Relaxed structures from a DFT study of Zn on Si's site near the interface of amorphous SiO2 on amorphous InGaZnO4

They can include metastable forms and reference structures, such as a clean host or a free molecule. Learned potentials proposed many of the starting structures, and made any amorphous part.

A periodic cell (Ga20In20O150Si34Zn21, net moment 2 μB), relaxed in r2SCAN:
245
Lattice="11 0 0 0 11 0 0 0 26.3236" pbc="T T T"
O 6.871 4.561 0.003
O 7.648 9.995 0.148
Si 9.344 10.106 0.084
O 4.741 10.317 0.142
O 9.788 0.575 0.431
O 6.746 1.91 0.456
O 1.569 7.492 0.526
O 4.649 3.757 0.634
Zn 0.482 5.802 0.569
Zn 8.851 2.158 0.655
Ga 6.309 0.168 0.752
O 2.155 2.519 0.752
O 2.07 10.437 0.826
In 5.434 5.823 0.966
O 9.587 6.034 1.026
O 10.03 9.061 1.148
O 6.697 7.484 1.172
In 8.696 7.593 1.948
Ga 0.942 8.783 1.883
Zn 3.026 3.905 1.992
In 1.913 1.037 2.221
O 9.069 3.256 2.212
O 1.099 4.762 2.182
O 6.114 10.816 2.52
O 4.331 5.436 2.704
Zn 4.661 9.421 2.67
O 2.727 8.501 2.818
Ga 10.72 3.65 2.865
O 10.966 7.548 3.091
O 6.05 2.879 3.188
O 0.759 10.299 3.166
O 3.547 10.977 3.31
O 0.491 2.069 3.365
Zn 7.904 2.51 3.527
O 3.197 2.587 3.474
Zn 3.71 7.043 3.708
O 8.196 8.581 3.714
Ga 5.6 4.548 3.795
Zn 0.829 5.967 3.842
O 7.059 5.675 3.916
Zn 7.437 10.323 3.907
In 5.07 1.247 4.024
Ga 2.295 9.875 4.131
O 5.166 8.269 4.232
O 8.604 0.846 4.282
O 10.401 4.599 4.486
In 10.693 0.643 4.691
In 9.99 8.228 4.833
O 2.44 6.203 4.895
Zn 6.853 7.442 4.865
Ga 2.614 2.283 5.199
O 6.182 10.933 5.316
O 1.817 0.634 5.428
In 8.44 4.986 5.381
O 4.83 4.636 5.47
O 7.344 3.178 5.598
O 2.736 9.077 5.697
O 10.664 9.873 5.815
O 8.623 7.003 5.916
O 4.314 1.952 5.974
Zn 5.045 9.356 5.951
O 0.224 7.018 6.12
Ga 3.205 5.047 6.24
O 10.168 1.943 6.309
O 1.931 3.635 6.299
Zn 10.941 3.735 6.266
In 7.976 1.264 6.393
Ga 1.933 7.578 6.405
Ga 5.707 3.547 6.749
O 6.222 7.971 6.913
In 2.091 10.564 7.246
O 9.499 4.771 7.285
O 3.096 6.487 7.359
Ga 10.03 6.632 7.527
O 8.236 10.514 7.485
O 4.284 10.214 7.591
Ga 4.615 1.028 7.689
O 6.231 1.893 7.685
O 6.683 4.915 7.691
Zn 10.118 9.861 7.699
Ga 7.582 8.825 7.815
O 4.099 4.007 7.946
O 1.565 8.686 8.138
Zn 10.498 1.768 8.286
Zn 5.689 6.624 8.306
O 9.259 8.139 8.333
O 0.426 0.099 8.431
O 2.883 1.364 8.383
O 8.6 2.202 8.519
Ga 2.522 3.183 8.562
Ga 8.094 4.03 8.582
O 0.686 3.291 8.847
O 0.36 6.149 8.806
In 2.259 7.003 9.242
Ga 6.978 1.473 9.515
O 4.34 7.656 9.467
O 6.865 9.037 9.536
In 4.841 9.625 9.706
O 5.206 0.703 9.75
Zn 5.024 4.175 9.825
Ga 10.884 4.671 9.792
Zn 1.009 9.798 9.908
O 6.786 3.311 9.995
O 9.019 4.935 9.953
O 6.201 6.07 10.329
O 3.29 3.194 10.379
O 3.381 5.673 10.411
O 2.894 10.106 10.622
O 10.253 10.204 10.633
In 3.146 1.186 10.731
O 1.22 7.944 10.943
In 8.39 9.401 10.85
O 7.902 0.729 11.023
Ga 7.85 5.837 11.127
Ga 4.707 6.814 11.263
O 0.723 5.058 11.402
Ga 10.39 0.845 11.512
O 9.943 2.649 11.457
O 1.218 1.098 11.686
O 8.879 7.289 11.651
Zn 2.786 4.552 11.839
In 7.895 2.827 11.867
O 4.854 8.587 12.025
O 2.019 7.688 12.206
In 10.931 6.845 12.278
O 5.784 2.443 12.352
O 7.542 4.767 12.584
O 4.39 5.501 12.634
In 2.936 9.539 12.73
Zn 0.084 3.742 12.767
O 7.562 9.41 12.788
O 3.628 0.799 12.87
O 9.893 0.011 13.187
Zn 7.868 0.282 13.266
O 2.124 3.498 13.267
Si 5.05 1.472 13.442
Zn 8.473 7.874 13.623
O 10.401 8.38 13.627
Ga 5.806 9.186 13.561
O 5.939 0.137 13.74
In 5.752 4.311 13.677
O 10.332 5.418 13.689
In 1.634 1.432 13.763
O 8.167 2.084 13.947
O 1.296 10.279 13.916
Si 10.713 9.904 14.067
O 10.819 2.464 14.225
O 6.609 7.731 14.457
O 4.08 9.238 14.534
O 4.745 2.592 14.587
Si 9.38 2.468 14.966
Zn 3.055 3.638 15.011
Si 9.757 5.378 15.199
O 6.3 5.193 15.395
O 8.617 6.564 15.361
O 9.066 3.962 15.509
Si 6.95 6.61 15.604
O 10.143 10.021 15.586
O 2.287 1.898 15.736
O 3.291 5.394 15.654
Si 4.029 9.647 16.124
O 9.505 1.497 16.249
O 10.988 5.597 16.209
O 5.294 10.609 16.352
O 2.681 10.436 16.542
O 7.792 10.633 16.671
Si 9.375 10.947 16.666
Si 2.466 0.975 17.061
O 6.617 7.191 17.074
O 4.24 8.38 17.081
Si 3.497 5.109 17.207
Si 6.422 0.17 17.341
O 4.322 3.708 17.266
O 6.247 1.781 17.43
Si 0.482 5.443 17.729
O 2.003 4.907 17.873
Si 5.251 7.432 17.918
O 1.159 1.096 17.991
O 3.724 1.356 18.017
Si 4.91 2.464 18.067
O 4.381 6.1 18.144
O 9.983 10.678 18.133
O 0.404 6.941 18.351
O 10.482 4.453 18.536
O 6.297 10.606 18.849
Si 10.951 0.679 18.966
O 5.749 8.082 19.323
O 10.05 1.964 19.352
O 5.293 2.94 19.566
O 2.478 8.034 19.642
Si 10.296 3.485 19.817
Si 1.016 7.336 19.778
Si 5.766 9.583 19.967
O 0.514 10.968 20.293
O 4.222 9.869 20.377
O 3.101 4.073 20.477
O 0.043 8.383 20.531
O 0.636 3.462 20.716
O 9.055 4.006 20.735
O 1.192 6 20.66
Si 4.661 3.806 20.762
O 5.332 5.276 20.932
Si 3.237 8.713 20.912
Si 1.721 4.56 21.141
Si 0.573 9.713 21.303
O 6.62 9.745 21.318
O 4.013 7.545 21.731
O 2.093 9.427 21.807
O 4.847 2.985 22.138
Si 5.031 6.348 22.11
Si 8.765 3.925 22.323
O 6.468 6.968 22.465
O 7.455 3.029 22.599
O 10.685 9.991 22.598
O 1.906 4.684 22.736
Si 6.643 10.343 22.841
O 5.974 0.813 22.916
O 8.893 8.057 22.851
O 10.105 3.378 23.042
O 8.531 5.405 23.001
Si 6.03 2.408 23.072
Si 7.864 6.879 23.237
O 8.214 10.596 23.173
O 4.383 5.521 23.369
Si 9.385 9.519 23.398
Si 2.92 5.044 23.929
O 5.966 9.347 23.891
O 5.726 2.848 24.597
Si 10.558 3.431 24.604
O 2.377 6.353 24.733
O 0.737 2.351 24.838
O 2.97 3.696 24.836
O 7.614 6.926 24.848
O 9.746 9.472 24.964
O 2.857 9.09 25.102
O 2.99 0.921 25.159
O 10.905 4.932 25.165
O 9.136 3.177 25.38
Si 2.241 2.366 25.46
In 8.714 5.272 25.688
Si 2.775 7.576 25.725
In 6.209 8.445 25.677
Si 3.153 10.476 25.935
Si 5.944 3.213 26.154
O 4.326 7.278 26.21

A periodic cell (Ga20In20O150Si34Zn21, charge -2), relaxed in r2SCAN:
245
Lattice="11 0 0 0 11 0 0 0 26.3236" pbc="T T T"
O 6.886 4.54 0.028
Si 9.31 10.07 0.072
O 4.763 10.318 0.051
O 7.621 9.978 0.164
O 9.764 0.561 0.274
O 6.731 1.891 0.415
O 1.567 7.496 0.519
Zn 8.853 2.133 0.634
O 4.635 3.762 0.562
Zn 0.482 5.802 0.59
O 2.154 2.529 0.723
Ga 6.283 0.163 0.753
O 2.106 10.471 0.806
In 5.437 5.801 0.977
O 9.587 6.055 1.002
O 6.737 7.43 1.136
O 10.01 9.083 1.171
Ga 0.932 8.767 1.933
Zn 2.987 3.924 2.004
In 8.711 7.585 1.983
In 1.905 1.051 2.219
O 9.028 3.25 2.162
O 1.067 4.767 2.186
O 6.074 10.813 2.507
O 4.306 5.43 2.679
O 2.68 8.521 2.839
Zn 4.621 9.447 2.75
Ga 10.667 3.666 2.857
O 5.995 2.894 3.137
O 10.902 7.537 3.083
O 0.742 10.321 3.13
O 0.417 2.059 3.299
O 3.519 10.987 3.326
O 3.152 2.562 3.419
Zn 7.869 2.561 3.538
Zn 3.67 7.045 3.719
O 8.162 8.614 3.695
Ga 5.576 4.551 3.815
O 7.027 5.694 3.896
Zn 0.755 5.965 3.947
Zn 7.405 10.356 3.934
In 5.035 1.279 4.045
O 5.141 8.25 4.212
Ga 2.236 9.932 4.18
O 8.574 0.873 4.259
O 10.289 4.627 4.431
In 10.651 0.686 4.705
In 9.94 8.264 4.837
O 2.404 6.255 4.881
Zn 6.816 7.458 4.884
Ga 2.585 2.318 5.181
O 6.109 10.927 5.284
O 1.785 0.66 5.409
In 8.353 5.008 5.445
O 7.325 3.186 5.485
O 4.773 4.689 5.45
O 2.766 9.115 5.7
O 10.75 9.876 5.744
O 8.579 7.032 5.882
O 4.265 1.974 5.957
O 1.795 3.74 5.994
Zn 4.985 9.363 5.974
O 0.19 7.047 6.066
O 10.123 1.972 6.321
Zn 10.892 3.768 6.255
Ga 3.108 5.078 6.277
In 7.945 1.357 6.429
Ga 1.883 7.656 6.447
Ga 5.548 3.61 6.804
O 6.218 8 6.877
O 9.506 4.802 7.245
O 8.313 10.478 7.193
In 2.126 10.648 7.286
O 2.986 6.536 7.375
Ga 10.026 6.658 7.518
O 6.691 4.923 7.61
Zn 10.175 9.883 7.647
O 4.281 10.288 7.591
O 6.201 2.026 7.657
Ga 4.636 1.09 7.799
O 3.903 4.063 7.78
Ga 7.575 8.891 7.753
O 1.518 8.759 8.074
Zn 10.501 1.824 8.323
Zn 5.736 6.604 8.343
O 9.251 8.193 8.267
O 0.421 0.151 8.405
O 2.891 1.425 8.423
O 8.557 2.195 8.544
Ga 7.97 4.022 8.662
Ga 2.607 3.241 8.772
O 0.733 3.355 8.808
O 0.37 6.241 8.754
In 2.251 7.155 9.325
O 4.413 7.699 9.365
O 6.915 9.284 9.442
O 5.268 0.745 9.713
Ga 7.015 1.492 9.697
Ga 10.864 4.755 9.694
In 4.837 9.651 9.709
O 9.013 5.014 9.821
Zn 0.974 9.795 9.966
O 6.822 3.329 10.118
O 6.383 6.271 10.278
O 3.327 3.152 10.514
O 3.22 5.829 10.527
O 2.936 10.131 10.605
O 10.236 10.362 10.594
In 8.442 9.412 10.809
In 3.04 1.141 10.888
Zn 5.159 3.763 11.039
O 1.306 8.17 11.031
O 7.905 0.716 11.14
Ga 7.97 5.898 11.129
Ga 4.763 6.685 11.138
O 0.575 5.059 11.332
O 9.826 2.664 11.473
O 9.027 7.376 11.543
Ga 10.362 0.902 11.633
O 1.157 1.34 11.824
Zn 2.589 4.632 11.837
In 7.873 2.956 12.145
O 4.678 8.361 12.074
O 5.795 2.343 12.329
In 0.102 6.94 12.259
O 4.717 5.137 12.414
O 7.714 4.93 12.619
O 7.414 9.319 12.638
Zn 0.008 3.72 12.694
In 2.627 8.83 12.729
O 3.597 0.996 12.938
Zn 7.796 0.214 13.192
O 9.814 10.953 13.212
O 1.898 6.984 13.398
Si 5.074 1.44 13.489
O 2.009 3.797 13.457
Zn 8.448 7.872 13.482
Ga 5.706 9.096 13.505
O 5.889 0.038 13.691
O 10.386 5.426 13.684
O 10.306 8.38 13.682
O 1.302 10.201 13.757
In 1.781 1.634 13.905
O 8.15 1.992 14.067
Si 10.738 9.891 14.054
O 10.789 2.41 14.196
In 5.04 4.392 14.305
Zn 1.901 5.461 14.507
O 6.707 7.723 14.479
O 4.054 9.116 14.538
O 4.911 2.407 14.755
Si 9.404 2.419 15.012
Si 9.796 5.341 15.164
O 6.423 5.202 15.499
O 8.735 6.535 15.496
O 9.137 3.933 15.553
O 3.536 5.393 15.573
Si 7.079 6.624 15.635
O 10.321 10.074 15.627
O 2.147 1.767 15.9
O 0.187 5.487 16.083
Si 4.055 9.531 16.109
O 9.553 1.498 16.338
O 5.341 10.479 16.334
O 2.729 10.292 16.623
O 7.868 10.562 16.593
Si 9.444 10.926 16.664
Si 2.476 0.831 17.126
Si 3.65 4.995 17.133
O 6.728 7.236 17.104
O 4.284 8.269 17.09
O 4.447 3.61 17.185
Si 6.491 0.052 17.279
O 6.319 1.657 17.428
Si 0.601 5.368 17.647
O 2.134 4.869 17.741
Si 5.333 7.359 17.908
O 3.78 1.262 18.025
Si 4.968 2.35 18.009
O 4.519 5.977 18.097
O 1.275 0.866 18.219
O 9.964 10.626 18.169
O 0.484 6.871 18.255
O 10.602 4.395 18.47
O 6.405 10.463 18.791
Si 10.934 0.59 19.03
O 10.08 1.937 19.324
O 5.767 7.977 19.359
O 5.333 2.876 19.511
O 2.522 8.009 19.551
Si 1.078 7.285 19.687
Si 10.352 3.451 19.765
Si 5.829 9.505 19.932
O 4.285 9.827 20.33
O 0.308 10.92 20.449
O 3.134 3.976 20.467
O 1.279 5.94 20.548
O 0.094 8.297 20.476
O 0.669 3.424 20.699
Si 4.703 3.722 20.713
O 9.116 4.005 20.676
Si 3.278 8.677 20.828
O 5.346 5.205 20.895
Si 1.764 4.515 21.106
Si 0.577 9.605 21.322
O 6.663 9.715 21.292
O 4.001 7.483 21.663
O 2.138 9.399 21.717
Si 5.026 6.295 22.049
O 4.906 2.905 22.091
Si 8.8 3.896 22.262
O 6.452 6.931 22.403
O 7.513 2.958 22.513
O 1.91 4.712 22.696
O 10.801 9.735 22.71
O 8.874 7.975 22.815
Si 6.728 10.3 22.815
O 8.501 5.355 22.939
O 6.059 0.768 22.951
Si 6.094 2.369 23.042
O 10.134 3.381 23.012
O 8.317 10.541 23.092
Si 7.829 6.815 23.201
O 4.386 5.49 23.326
Si 9.406 9.398 23.406
Si 2.923 5.043 23.903
O 6.08 9.286 23.864
O 5.794 2.881 24.545
Si 10.557 3.434 24.585
O 2.402 6.351 24.722
O 0.735 2.352 24.813
O 2.966 3.683 24.784
O 7.571 6.852 24.806
O 9.657 9.325 24.988
O 2.993 0.927 25.115
O 2.856 9.087 25.087
O 10.904 4.932 25.156
O 9.131 3.174 25.347
Si 2.24 2.365 25.439
In 8.709 5.259 25.697
Si 2.779 7.578 25.727
In 6.22 8.427 25.683
Si 3.163 10.486 25.907
Si 5.949 3.21 26.125
O 4.331 7.279 26.215

A periodic cell (Ga20In20O150Si34Zn21, charge +2), relaxed in r2SCAN:
245
Lattice="11 0 0 0 11 0 0 0 26.3236" pbc="T T T"
O 6.885 4.552 0.009
Si 9.344 10.115 0.095
O 7.649 9.985 0.169
O 4.719 10.29 0.21
O 9.776 0.575 0.505
O 6.74 1.905 0.463
O 1.576 7.48 0.537
O 4.658 3.761 0.639
Zn 0.478 5.8 0.553
Zn 8.839 2.166 0.651
Ga 6.308 0.162 0.751
O 2.167 2.509 0.761
O 2.042 10.411 0.836
In 5.439 5.814 0.943
O 9.576 6.025 1.021
O 10.037 9.058 1.149
O 6.675 7.492 1.185
In 8.681 7.601 1.904
Ga 0.95 8.793 1.855
Zn 3.041 3.894 1.979
In 1.905 1.031 2.214
O 9.077 3.242 2.23
O 1.103 4.756 2.178
O 6.115 10.828 2.53
Zn 4.654 9.432 2.622
O 4.349 5.441 2.702
O 2.761 8.505 2.81
Ga 10.731 3.648 2.863
O 10.997 7.555 3.085
O 6.059 2.875 3.204
O 0.765 10.292 3.181
O 3.544 10.986 3.309
O 0.508 2.073 3.379
Zn 7.907 2.502 3.531
O 3.212 2.598 3.488
Zn 3.732 7.047 3.695
O 8.207 8.583 3.686
Ga 5.599 4.545 3.792
Zn 0.85 5.968 3.806
O 7.059 5.669 3.924
Zn 7.44 10.319 3.892
In 5.069 1.244 4.021
Ga 2.311 9.863 4.119
O 5.184 8.283 4.235
O 8.604 0.843 4.297
O 10.409 4.603 4.483
In 10.705 0.64 4.685
Zn 6.868 7.447 4.845
In 9.999 8.228 4.801
O 2.449 6.209 4.884
Ga 2.622 2.278 5.203
O 6.196 10.93 5.315
O 1.819 0.636 5.446
In 8.448 4.984 5.372
O 4.836 4.633 5.473
O 7.358 3.179 5.601
O 2.732 9.08 5.697
O 10.6 9.883 5.812
O 8.622 7.005 5.88
Zn 5.055 9.357 5.949
O 4.323 1.946 5.984
O 0.222 7.035 6.109
Zn 10.953 3.743 6.249
Ga 3.209 5.049 6.225
O 10.187 1.947 6.303
O 1.944 3.635 6.307
In 7.994 1.268 6.394
Ga 1.937 7.57 6.38
Ga 5.713 3.544 6.748
O 6.24 7.977 6.923
In 2.102 10.564 7.25
O 9.511 4.784 7.271
O 3.086 6.483 7.348
Ga 10.037 6.641 7.514
O 4.294 10.208 7.585
O 8.21 10.549 7.556
Ga 4.627 1.022 7.7
O 6.244 1.891 7.676
O 6.693 4.916 7.685
Zn 10.104 9.876 7.699
Ga 7.58 8.84 7.845
O 4.119 4.012 7.963
O 1.566 8.696 8.144
Zn 10.52 1.779 8.275
Zn 5.71 6.612 8.308
O 9.263 8.146 8.303
O 0.426 0.1 8.429
O 2.892 1.366 8.394
O 8.627 2.217 8.492
Ga 2.539 3.191 8.562
Ga 8.104 4.033 8.575
O 0.364 6.159 8.796
O 0.704 3.298 8.852
In 2.264 7.015 9.225
O 4.36 7.638 9.447
Ga 7.005 1.455 9.477
O 6.87 9.005 9.57
O 5.216 0.687 9.731
In 4.845 9.611 9.72
Zn 5.056 4.151 9.841
Ga 10.885 4.684 9.775
O 9.023 4.945 9.939
Zn 1 9.785 9.905
O 6.812 3.286 9.984
O 6.181 6.019 10.332
O 3.314 3.201 10.39
O 3.321 5.708 10.441
O 2.888 10.101 10.619
O 10.258 10.194 10.647
In 3.146 1.182 10.726
O 1.209 7.93 10.937
In 8.371 9.443 10.895
O 7.915 0.711 10.972
Ga 7.846 5.816 11.131
Ga 4.697 6.797 11.267
O 0.692 5.033 11.412
Ga 10.395 0.833 11.53
O 9.93 2.636 11.469
O 1.218 1.117 11.687
O 8.851 7.285 11.655
Zn 2.794 4.556 11.846
In 7.875 2.773 11.873
O 4.851 8.58 12.01
O 1.992 7.694 12.202
O 5.781 2.423 12.339
In 10.908 6.845 12.28
O 7.551 4.73 12.576
O 4.397 5.479 12.634
In 2.933 9.531 12.734
Zn 0.067 3.739 12.763
O 7.563 9.423 12.833
O 3.623 0.793 12.858
O 9.89 0.008 13.201
O 2.107 3.521 13.27
Zn 7.88 0.246 13.449
Si 5.044 1.461 13.436
Zn 8.46 7.857 13.635
O 10.389 8.377 13.622
Ga 5.79 9.171 13.57
In 5.766 4.3 13.677
O 10.328 5.412 13.688
O 5.925 0.13 13.751
In 1.641 1.42 13.77
O 1.293 10.274 13.904
O 8.165 2.082 13.967
Si 10.714 9.893 14.078
O 10.819 2.475 14.2
O 6.577 7.692 14.425
O 4.073 9.231 14.53
O 4.732 2.595 14.564
Si 9.387 2.478 14.975
Zn 3.06 3.619 15.037
Si 9.753 5.388 15.204
O 8.594 6.557 15.339
O 6.273 5.182 15.41
O 9.071 3.967 15.514
Si 6.928 6.604 15.602
O 10.147 10.011 15.594
O 2.277 1.897 15.731
O 3.304 5.394 15.65
Si 4.021 9.637 16.13
O 9.556 1.493 16.235
O 10.976 5.63 16.212
O 5.3 10.58 16.358
O 2.676 10.44 16.525
O 7.796 10.669 16.63
Si 9.386 10.948 16.675
Si 2.455 0.97 17.066
O 6.606 7.207 17.059
O 4.215 8.361 17.076
O 4.303 3.695 17.239
Si 3.508 5.108 17.225
Si 6.426 0.168 17.34
O 6.233 1.778 17.417
Si 0.471 5.472 17.735
O 1.998 4.925 17.831
Si 5.248 7.44 17.924
O 1.143 1.093 17.981
O 3.715 1.355 18.013
Si 4.903 2.461 18.066
O 4.402 6.089 18.147
O 9.968 10.687 18.147
O 0.416 6.963 18.36
O 10.485 4.471 18.538
O 6.327 10.603 18.847
Si 10.941 0.692 18.977
O 10.043 1.984 19.346
O 5.752 8.09 19.319
O 5.288 2.966 19.55
O 2.491 8.036 19.658
Si 10.295 3.502 19.821
Si 1.024 7.35 19.795
Si 5.777 9.59 19.97
O 0.512 10.987 20.3
O 4.233 9.883 20.369
O 3.102 4.093 20.462
O 0.053 8.4 20.544
O 0.64 3.466 20.712
O 9.064 4.034 20.747
O 1.188 6.004 20.664
Si 4.661 3.827 20.756
O 5.331 5.296 20.935
Si 3.247 8.732 20.922
Si 1.722 4.564 21.141
Si 0.581 9.734 21.311
O 6.622 9.741 21.328
O 4.027 7.571 21.75
O 2.104 9.454 21.811
O 4.849 3.002 22.13
Si 5.035 6.362 22.119
Si 8.772 3.934 22.333
O 6.477 6.972 22.484
O 7.457 3.045 22.604
O 10.69 10.011 22.605
O 1.915 4.673 22.737
Si 6.639 10.354 22.844
O 5.974 0.826 22.902
O 8.906 8.065 22.878
O 10.11 3.373 23.048
Si 6.03 2.418 23.061
O 8.543 5.406 23.051
O 8.208 10.601 23.189
Si 7.874 6.888 23.25
O 4.387 5.53 23.379
Si 9.392 9.537 23.403
Si 2.929 5.031 23.928
O 5.946 9.38 23.912
O 5.726 2.847 24.595
Si 10.566 3.413 24.605
O 2.979 3.68 24.839
O 2.374 6.325 24.754
O 0.742 2.334 24.854
O 7.615 6.94 24.867
O 9.758 9.511 24.974
O 2.856 9.075 25.114
O 2.997 0.902 25.188
O 10.905 4.917 25.174
O 9.142 3.164 25.385
Si 2.25 2.354 25.463
In 8.72 5.266 25.655
Si 2.776 7.558 25.727
In 6.206 8.439 25.666
Si 3.142 10.455 25.951
Si 5.948 3.21 26.146
O 4.33 7.27 26.213

A periodic cell (Ga20In20O150Si34Zn21), relaxed in r2SCAN:
245
Lattice="11 0 0 0 11 0 0 0 26.3236" pbc="T T T"
O 6.881 4.549 0.016
Si 9.325 10.091 0.122
O 4.745 10.299 0.104
O 7.632 9.98 0.189
O 6.726 1.897 0.426
O 9.774 0.563 0.451
O 1.557 7.485 0.524
Zn 8.839 2.152 0.632
O 4.644 3.758 0.6
Zn 0.461 5.795 0.584
Ga 6.287 0.162 0.747
O 2.164 2.507 0.74
O 2.083 10.428 0.815
In 5.417 5.809 0.94
O 9.557 6.032 1.01
O 6.652 7.484 1.18
O 10.008 9.053 1.194
In 8.649 7.579 1.922
Ga 0.933 8.747 1.894
Zn 3.012 3.892 1.981
In 1.905 1.017 2.203
O 9.054 3.243 2.2
O 1.078 4.742 2.186
O 6.082 10.796 2.513
O 4.325 5.42 2.686
Zn 4.646 9.393 2.702
O 2.735 8.478 2.824
Ga 10.704 3.626 2.861
O 10.973 7.503 3.083
O 0.75 10.268 3.145
O 6.027 2.85 3.165
O 0.468 2.035 3.336
O 3.531 10.954 3.312
O 3.165 2.56 3.449
Zn 7.882 2.492 3.501
Zn 3.694 7.013 3.73
O 8.175 8.565 3.689
Ga 5.588 4.522 3.777
O 7.045 5.648 3.9
Zn 0.811 5.928 3.88
Zn 7.422 10.305 3.893
In 5.052 1.223 4.019
Ga 2.272 9.863 4.137
O 8.58 0.835 4.258
O 5.16 8.235 4.262
O 10.382 4.551 4.49
In 10.667 0.627 4.671
In 9.976 8.205 4.792
O 2.434 6.151 4.897
Zn 6.85 7.415 4.883
Ga 2.581 2.244 5.175
O 6.175 10.909 5.299
O 1.781 0.593 5.402
O 4.807 4.597 5.438
In 8.425 4.954 5.366
O 7.315 3.165 5.577
O 2.69 9.043 5.69
O 10.622 9.852 5.772
O 4.277 1.907 5.931
O 8.616 6.971 5.854
Zn 5.057 9.323 5.978
O 0.215 7.004 6.072
O 10.141 1.896 6.305
O 1.895 3.598 6.268
Zn 10.906 3.689 6.313
Ga 3.197 5.007 6.255
In 7.955 1.26 6.382
Ga 1.916 7.549 6.434
Ga 5.672 3.541 6.744
O 6.244 7.957 6.95
In 2.052 10.518 7.241
O 9.47 4.771 7.266
O 3.111 6.472 7.347
Ga 10.03 6.619 7.485
O 8.214 10.506 7.461
O 6.173 1.868 7.638
O 4.264 10.171 7.57
Ga 4.559 0.984 7.659
O 6.626 4.928 7.675
Zn 10.086 9.837 7.652
O 4.033 3.962 7.876
Ga 7.57 8.831 7.876
O 1.559 8.645 8.144
O 2.807 1.299 8.275
Zn 10.415 1.712 8.323
O 9.264 8.121 8.274
O 0.366 0.048 8.434
Zn 5.685 6.651 8.397
O 8.536 2.23 8.46
Ga 2.454 3.099 8.475
Ga 8.011 4.042 8.593
O 0.398 6.131 8.72
O 0.613 3.272 8.767
In 2.328 6.949 9.26
Ga 6.881 1.491 9.452
O 4.348 7.681 9.497
O 6.887 9.059 9.591
O 5.109 0.696 9.692
Ga 10.82 4.686 9.693
Zn 4.93 4.191 9.824
In 4.828 9.615 9.757
O 8.971 4.968 9.903
Zn 0.969 9.736 9.906
O 6.699 3.317 9.953
O 3.218 3.101 10.253
O 3.453 5.604 10.414
O 6.195 6.089 10.408
O 2.833 10.103 10.656
In 3.138 1.154 10.785
O 10.301 10.227 10.775
O 7.785 0.695 10.869
O 1.248 7.891 10.928
In 8.346 9.579 10.95
Ga 7.846 5.81 11.177
O 0.585 5.062 11.319
O 9.889 2.57 11.431
Ga 4.67 6.747 11.377
Zn 2.576 4.418 11.606
Ga 10.513 0.847 11.691
O 8.845 7.291 11.696
O 1.282 1.288 11.843
In 7.854 2.667 11.857
O 4.834 8.586 12.064
In 10.892 6.874 12.248
O 2.029 7.669 12.21
O 5.788 2.343 12.303
O 7.594 4.638 12.561
Zn 10.991 3.753 12.707
O 4.431 5.525 12.847
In 2.918 9.549 12.795
O 3.652 0.768 12.892
O 7.583 9.444 12.894
O 9.872 0.01 13.294
O 2.08 3.711 13.285
Si 5.073 1.441 13.468
Ga 5.788 9.149 13.612
Zn 7.893 0.206 13.716
In 5.842 4.209 13.718
O 10.366 5.448 13.686
Zn 8.503 7.886 13.664
O 10.444 8.4 13.651
O 5.934 0.096 13.811
In 1.81 1.651 13.928
O 1.322 10.343 13.93
O 8.171 2.087 14.027
Si 10.77 9.917 14.129
O 10.821 2.481 14.161
Zn 3.037 4.944 14.295
O 6.622 7.713 14.496
O 4.774 2.568 14.57
O 4.07 9.196 14.598
Si 9.438 2.495 14.986
Si 9.808 5.407 15.201
O 6.388 5.149 15.411
O 8.658 6.581 15.367
O 9.138 3.987 15.536
Si 6.986 6.583 15.627
O 10.209 10.009 15.658
O 3.408 5.855 15.794
O 2.172 1.83 15.89
O 0.056 5.65 16.187
Si 4.05 9.602 16.195
O 9.623 1.52 16.262
O 5.316 10.578 16.377
O 7.825 10.722 16.56
O 2.715 10.366 16.67
Si 9.425 10.979 16.689
O 4.335 3.748 17.142
O 6.674 7.136 17.111
Si 2.461 0.919 17.154
Si 3.553 5.157 17.219
O 4.32 8.352 17.157
Si 6.454 0.194 17.313
O 6.255 1.799 17.386
Si 0.54 5.479 17.71
O 2.048 4.915 17.839
O 3.753 1.383 18.038
Si 4.908 2.515 17.977
Si 5.322 7.388 17.976
O 1.222 0.967 18.192
O 4.453 6.059 18.25
O 9.928 10.713 18.192
O 0.469 6.974 18.342
O 10.515 4.51 18.516
O 6.423 10.596 18.817
Si 10.907 0.688 19.052
O 10.039 2.027 19.333
O 5.852 8.07 19.359
O 5.32 3.035 19.466
O 2.535 8.075 19.624
Si 10.313 3.542 19.791
Si 1.082 7.365 19.768
Si 5.864 9.593 19.945
O 4.317 9.892 20.338
O 0.318 0.017 20.455
O 3.126 4.067 20.479
O 0.11 8.395 20.546
O 1.265 6.026 20.644
O 0.652 3.494 20.691
Si 4.698 3.829 20.709
O 9.092 4.087 20.731
O 5.345 5.303 20.93
Si 3.299 8.768 20.879
Si 1.749 4.572 21.123
O 6.7 9.774 21.308
Si 0.598 9.719 21.355
O 4.033 7.59 21.733
O 2.163 9.527 21.75
O 4.915 2.974 22.066
Si 5.028 6.37 22.1
Si 8.799 3.951 22.313
O 6.468 6.972 22.479
O 7.507 3.031 22.572
O 1.901 4.685 22.726
O 10.804 9.859 22.735
Si 6.726 10.359 22.831
O 6.048 0.822 22.93
O 8.9 8.039 22.878
Si 6.076 2.421 23.035
O 10.138 3.402 23.032
O 8.53 5.402 23.055
O 8.304 10.599 23.159
Si 7.854 6.881 23.259
O 4.372 5.536 23.355
Si 9.426 9.481 23.44
Si 2.917 5.042 23.914
O 6.048 9.361 23.883
O 5.751 2.889 24.554
Si 10.567 3.424 24.598
O 2.365 6.336 24.738
O 0.739 2.338 24.837
O 2.972 3.686 24.816
O 7.589 6.925 24.87
O 9.713 9.422 25.02
O 2.994 0.913 25.144
O 2.845 9.079 25.088
O 10.906 4.918 25.185
Si 2.247 2.359 25.446
O 9.135 3.161 25.357
In 8.711 5.258 25.656
Si 2.76 7.567 25.718
In 6.191 8.452 25.672
Si 3.151 10.466 25.915
Si 5.944 3.213 26.122
O 4.313 7.274 26.201
